First-principles data

Crystal  System  Functional  Remark  Result
InGaZnO4 (amorphous)  In atom (bonded to 5 O; 3.02 Å from the defect) at interstitial H (charge -1; as a hydroxyl; nearest metals Ga at 2.2 Å, Ga at 2.5 Å, Ga at 2.7 Å, Zn at 2.8 Å and In at 3.0 Å)  DFT-r2SCAN  such values missed their lab check, which had only other elements; a learned potential made the glass; metals trap two of the electrons, and in HSE06 such forms are almost never as stable as charge +1; includes a lasting rearrangement of the glass  quadrupole coupling constant C_Q of ¹¹⁵In 224 MHz; asymmetry parameter η of the electric field gradient tensor 0.85
amorphous In-Ga-Zn-O (In:Ga:Zn = 4:2:3)  In atom (bonded to 5 O; 2.78 Å from the defect) at interstitial H (charge -1; as a hydroxyl; nearest metals In at 2.3 Å, In at 2.5 Å, Zn at 2.5 Å, In at 2.6 Å and In at 2.8 Å)  LAK on r2SCAN geometries  such values missed their lab check, which had only other elements; a learned potential made the glass; metals trap two of the electrons, and in HSE06 such forms are almost never as stable as charge +1  quadrupole coupling constant C_Q of ¹¹⁵In 339 MHz
amorphous In-Ga-Zn-O (In:Ga:Zn = 10:1:1)  In atom (bonded to 6 O at 2.05 to 2.43 Å), no defects, quench #4  r2SCAN with semicore states  such values missed their lab check, which had only other elements; a learned potential made the glass  quadrupole coupling constant C_Q of ¹¹⁵In -353 MHz
amorphous In-Ga-Zn-O (In:Ga:Zn = 4:1:1)  In atom (bonded to 5 O; 3.73 Å from the defect) at interstitial H (charge -1; as H on metal; nearest metals Zn at 1.6 Å, In at 1.8 Å, In at 3.0 Å, Ga at 3.2 Å and In at 3.2 Å)  LAK on r2SCAN geometries  such values missed their lab check, which had only other elements; a learned potential made the glass; usually not the lowest form at this charge  quadrupole coupling constant C_Q of ¹¹⁵In 111 MHz
In2O3 (amorphous)  In atom (bonded to 5 O; 2.82 Å from the defect) at interstitial H (charge -1; as a hydroxyl; nearest metals In at 2.6 Å, In at 2.7 Å, In at 2.8 Å, In at 2.9 Å and In at 3.0 Å)  LAK on r2SCAN geometries  such values missed their lab check, which had only other elements; a learned potential made the glass; metals trap two of the electrons, and in HSE06 such forms are almost never as stable as charge +1; includes a lasting rearrangement of the glass  quadrupole coupling constant C_Q of ¹¹⁵In 208 MHz
amorphous ternary oxide containing indium and gallium in a mole ratio of 2 to 1  In atom (bonded to 5 O; 2.88 Å from the defect) at interstitial H (charge +1; as a hydroxyl; nearest metals In at 2.6 Å, In at 2.6 Å, In at 2.9 Å, In at 3.2 Å and Ga at 3.4 Å)  LAK on r2SCAN geometries  such values missed their lab check, which had only other elements; a learned potential made the glass  quadrupole coupling constant C_Q of ¹¹⁵In -408 MHz
amorphous In-Ga-Zn-O (In:Ga:Zn = 2:1:1)  In atom (bonded to 5 O; 3.30 Å from the defect) at an O vacancy holding two H (charge +2; as one H on metal and a hydroxyl; the missing O was bonded to 3 In and 1 Zn; nearest metals Zn at 1.8 Å, In at 2.1 Å, In at 2.4 Å, In at 2.4 Å and Ga at 3.8 Å)  HSE06 on r2SCAN geometries  such values missed their lab check, which had only other elements; a learned potential made the glass  quadrupole coupling constant C_Q of ¹¹⁵In 202 MHz
amorphous ternary oxide containing indium and gallium in a mole ratio of 3 to 1  In atom (bonded to 5 O; 3.76 Å from the defect) at an O vacancy holding one H (charge +1; as H on metal; the missing O was bonded to 3 In and 1 Ga; nearest metals In at 2.0 Å, In at 2.2 Å, In at 2.3 Å, Ga at 2.9 Å and In at 3.7 Å)  LAK on r2SCAN geometries  such values missed their lab check, which had only other elements; a learned potential made the glass  quadrupole coupling constant C_Q of ¹¹⁵In 340 MHz
amorphous In-Ga-Zn-O (In:Ga:Zn = 2:2:1)  In atom (bonded to 5 O; to 6 O without the defect; 3.18 Å from the defect) at interstitial H (charge -1; as H on metal; nearest metals Ga at 1.7 Å, Zn at 1.7 Å, In at 3.0 Å, Ga at 3.0 Å and In at 3.2 Å)  LAK on r2SCAN geometries  such values missed their lab check, which had only other elements; a learned potential made the glass; usually not the lowest form at this charge; includes a lasting rearrangement of the glass  quadrupole coupling constant C_Q of ¹¹⁵In -195 MHz
amorphous In-Ga-Zn-O (In:Ga:Zn = 5:1:3)  In atom (bonded to 5 O; 3.94 Å from the defect) at an O vacancy holding one H (charge -1; as H on metal; the missing O was bonded to 3 In and 1 Zn; nearest metals In at 1.7 Å, Zn at 2.1 Å, In at 2.5 Å, In at 2.6 Å and In at 3.4 Å)  DFT-r2SCAN  such values missed their lab check, which had only other elements; a learned potential made the glass; it may ionize in a larger cell; metals trap two of the electrons, and in HSE06 such forms are almost never as stable as charge +1  quadrupole coupling constant C_Q of ¹¹⁵In -122 MHz; asymmetry parameter η of the electric field gradient tensor 0.34
amorphous In-Ga-Zn-O (In:Ga:Zn = 3:2:1)  In atom (neighbours O at 2.01, 2.05, 2.08 and 2.11 Å; nearest metal Ga at 3.21 Å; 2.72 Å from the defect) at an O vacancy (charge +2; the missing O was bonded to 4 In; nearest metals In at 2.4 Å, In at 2.6 Å, In at 2.6 Å, In at 2.7 Å and Ga at 3.8 Å)  DFT-r2SCAN  such values missed their lab check, which had only other elements; a learned potential made the glass; the sign means little, as η is near 1  quadrupole coupling constant C_Q of ¹¹⁵In 309 MHz; asymmetry parameter η of the electric field gradient tensor 0.94
amorphous ternary oxide containing indium and zinc in a mole ratio of 1 to 3  In atom (bonded to 6 O; 2.62 Å from the defect) at interstitial H (charge +1; as a hydroxyl; nearest metals Zn at 2.3 Å, Zn at 2.3 Å, Zn at 2.5 Å, Zn at 2.5 Å and In at 2.6 Å)  LAK on r2SCAN geometries  such values missed their lab check, which had only other elements; a learned potential made the glass  quadrupole coupling constant C_Q of ¹¹⁵In 134 MHz